crystal, symmetry, method, Poisson's ratio (Hill average)
Cu3Nb, #139, GGA-PBEsol, 0.366